With r²SCAN+rVV10, we obtain for one N2 molecule in amorphous SiO2 (at one cell's lowest site, centred 3.2 Å from the nearest atom of the undisturbed glass, closest contact N to O 3.16 Å, at rest) (remark: a learned potential made the glass) a highest harmonic frequency of the guest (host atoms fixed) of 2500 cm⁻¹, a 2nd highest harmonic vibrational wavenumber of the guest in the rigid glass of 90 cm⁻¹, a 3rd highest guest harmonic frequency in the frozen-host approximation of 70 cm⁻¹, a 4th highest harmonic frequency of the guest (host atoms fixed) of 60 cm⁻¹ and a 5th highest harmonic frequency of the guest (host atoms fixed) of 30 cm⁻¹.